First-principles data

At the r²SCAN+rVV10 level, HfS$_{2}$ (space group #164) (1T polytype, in tension along [10-10], other stresses relaxed) (remark: past the first instability in r2SCAN+rVV10) shows a lowest phonon frequency at 15% tensile strain (small-supercell wavevectors, translational modes excluded, negative if imaginary) of -1.32 THz, a lowest phonon frequency at 17.5% tensile strain (small-supercell wavevectors, translational modes excluded, negative if imaginary) of -2.33 THz and a lowest phonon frequency at 20% tensile strain (small-supercell wavevectors, translational modes excluded, negative if imaginary) of -3.14 THz.
At the r²SCAN level, BeSe (space group #216) (in tension along [111], other stresses relaxed) (remark: not checked against measurements) shows an engineering tensile strain at peak stress of 12.5 %.
According to HSE06, Ag incorporated on the Si sublattice (Ag$_\text{Si}$) in 4H-SiC (4H polytype, charge -1, spin 1, on the hexagonal site of Si, about C3v symmetry, nucleus: Si with 4 C at 1.81 to 1.90 Å, 3.31 Å from the atom with the most spin, mean of 3 alike) (remark: the isotropic part lacks core polarization) has a ²⁹Si HFC A$_{xx}$ (principal value of smallest magnitude) of -3.67 MHz, a ²⁹Si A-tensor principal component of second-largest magnitude of -3.91 MHz and a ²⁹Si principal hyperfine coupling constant of largest magnitude of -5.18 MHz.
At the ωB97M-V/C-PCM//B3LYP-D4 level, hydrolysis of the silicon-oxygen (Si-O) bond of the SiO$_{2}$ model cluster Si(OSiH$_{3}$)$_{3}$-OH in water, promoted by NH$_{4}$⁺ (3 further explicit waters, etchant at 1 mol/L, associative path) (remark: this method missed its lab check) shows a Gibbs energy of activation at 25 °C taken as the largest increase from the reactants or any preceding minimum of 103.2 kJ/mol and a log10 of the per-bond transition state theory rate in s⁻¹ at 25 °C in 1 M etchant of -5.3.
According to r²SCAN+rVV10, the reaction O-SiH(NMe2)2* + H2O → O-Si(NMe2)2(OH)* + H2 (co-reactant's ligand exchange; following O-H* + SiH(NMe2)3 → O-SiH(NMe2)2* + HNMe2; the grafted Si is bonded to one O of the surface) on OH-terminated α-cristobalite SiO$_{2}$(101) with 4.9 OH nm⁻² as single silanols (1.63 nm² cell) (remark: not checked against measurements; includes a rearrangement after desorption) has a volatile by-product desorption energy of -0.37 eV.
According to HSE06 ΔSCF on r²SCAN geometries, Au incorporated on the Mg sublattice (Au$_\text{Mg}$) in B1 MgO (charge -1, atom: Mg with 6 O at 1.93 to 2.12 Å, 4.3 Å from the defect) (remark: such values missed their lab check, which had only other elements; the frozen core may make Mg's shifts 10 to 20% too large) has an E$_{B}$(Mg 2p) − E$_{B}$(Mg 2p, perfect crystal) of -0.74 eV.
At the r²SCAN on HSE06 geometries level, a complex of Hf incorporated on the Al sublattice and an interstitial H atom (Hf$_\text{Al}$–H$_\text{i}$) in θ-Al$_{2}$O$_{3}$ (charge +1, spin 1/2, on the Al site with 6 O at a mean 1.93 Å, about Cs symmetry, nucleus: Hf with 6 O at 2.02 to 2.22 Å and 1 H at 2.48 Å, part of the defect, 2.48 Å from the atom with the most spin) (remark: hardly checked against measurements for such a metal; this charge is never the stable one; the orbital term is left out, and may be large; the isotropic part lacks core polarization) shows an isotropic component of the ¹⁷⁷Hf hyperfine tensor of 114 MHz and an axial part (A∥ − A$_{iso}$)/2 of the ¹⁷⁷Hf hyperfine tensor of 6.42 MHz.
According to PBEsol, ZrO$_{2}$ (space group #137) (tetragonal structure, in tension along [100], other stresses relaxed) (remark: past the first instability in r2SCAN) has a tensile Cauchy stress σ at a strain of 32.5% of 27.2 GPa, a tensile Cauchy stress σ at a strain of 35% of 27.2 GPa, a tensile Cauchy stress σ at a strain of 37.5% of 26.9 GPa and a tensile Cauchy stress σ at a strain of 40% of 26.5 GPa.